Calculated properties

| Compound | Functional | Remark | Result |
|---|---|---|---|
| cubic MgRh2O4 (110)/tetragonal GeO2 (110) junction, fit 2 | r2SCAN+rVV10 with HSE06 band edges | - | barrier height for holes going from MgRh2O4 to GeO2 1.31 eV; barrier height for electrons going from GeO2 to MgRh2O4 0.682 eV |
| rhombohedral LiCoO2 (10-14)/cubic ZnGa2O4 (100) junction, fit 2 | r2SCAN+rVV10 with HSE06 band edges | - | barrier height for holes going from LiCoO2 to ZnGa2O4 2.80 eV; barrier height for electrons going from ZnGa2O4 to LiCoO2 2.64 eV |
| SiC (110) (F-43m)/half-Heusler DyNiSb (110) junction | r2SCAN+rVV10 with HSE06 band edges | 4f levels left out | barrier height for holes going from SiC to DyNiSb -1.64 eV; barrier height for electrons going from DyNiSb to SiC 0.151 eV |
| I4/mcm RbN3(100) on C2/c BiVO4(110) | r2SCAN+rVV10 with HSE06 band edges | - | barrier height for holes going from RbN3 to BiVO4 0.391 eV; barrier height for electrons going from BiVO4 to RbN3 2.81 eV |
| F-43m BeTe(100) on I41/a SrZnF4(001) | r2SCAN+rVV10 with HSE06 band edges | - | barrier height for holes going from BeTe to SrZnF4 7.36 eV; barrier height for electrons going from SrZnF4 to BeTe 2.08 eV |
| orthorhombic AlGaN2 (100) [wurtzite (11-20)]/monoclinic AlGa3N4 (010) [wurtzite (11-20)] junction | r2SCAN+rVV10 with HSE06 band edges | - | barrier height for holes going from AlGaN2 to AlGa3N4 -0.272 eV; barrier height for electrons going from AlGa3N4 to AlGaN2 0.385 eV |
| hexagonal InN (11-20)/hexagonal InGaO3 (11-20) junction | r2SCAN+rVV10 with HSE06 band edges | - | barrier height for holes going from InN to InGaO3 1.36 eV; barrier height for electrons going from InGaO3 to InN -1.25 eV |
| tetragonal Tb2O2Te (103)/tetragonal LaOCl (001) junction | r2SCAN+rVV10 with HSE06 band edges | 4f levels left out | barrier height for holes going from Tb2O2Te to LaOCl 3.07 eV; barrier height for electrons going from LaOCl to Tb2O2Te -0.771 eV |
| rock-salt TbN (100)/cubic Cu3NbS4 (100) junction | r2SCAN+rVV10 with HSE06 band edges | 4f levels left out | barrier height for holes going from TbN to Cu3NbS4 1.50 eV; barrier height for electrons going from Cu3NbS4 to TbN -0.344 eV |
| orthorhombic SrCO3 (001)/cubic SnF3 (111) junction | r2SCAN+rVV10 with HSE06 band edges | - | barrier height for holes going from SrCO3 to SnF3 -0.113 eV; barrier height for electrons going from SnF3 to SrCO3 2.32 eV |
| monoclinic Sc2Si2O7 (010)/hexagonal MoTe2 (0001) junction | r2SCAN+rVV10 with HSE06 band edges | - | barrier height for holes going from Sc2Si2O7 to MoTe2 -2.12 eV; barrier height for electrons going from MoTe2 to Sc2Si2O7 3.06 eV |
| cubic AlAs (110)/cubic PbS (100) junction | r2SCAN+rVV10 with HSE06 band edges | - | barrier height for holes going from AlAs to PbS -0.182 eV; barrier height for electrons going from PbS to AlAs 1.35 eV |
| Fd-3m Ca2Ta2O7(100) on I-4 Cu2ZnSnS4(001) | r2SCAN+rVV10 with HSE06 band edges | - | barrier height for holes going from Ca2Ta2O7 to Cu2ZnSnS4 -1.33 eV; barrier height for electrons going from Cu2ZnSnS4 to Ca2Ta2O7 1.06 eV |
| trigonal Pr2O3 (0001)/monoclinic LaNbO4 (110) junction, fit 2 | r2SCAN+rVV10 with HSE06 band edges | 4f levels left out | barrier height for holes going from Pr2O3 to LaNbO4 0.216 eV; barrier height for electrons going from LaNbO4 to Pr2O3 0.150 eV |
| P4/nmm SnO(001) on Pnma SrSnO3(010) | r2SCAN+rVV10 with HSE06 band edges | - | barrier height for holes going from SnO to SrSnO3 3.07 eV; barrier height for electrons going from SrSnO3 to SnO -0.258 eV |
| rock-salt MgO (100)/tetragonal InGaP2 (100) [zincblende (110)] junction | r2SCAN+rVV10 with HSE06 band edges | - | barrier height for holes going from MgO to InGaP2 -1.96 eV; barrier height for electrons going from InGaP2 to MgO 2.96 eV |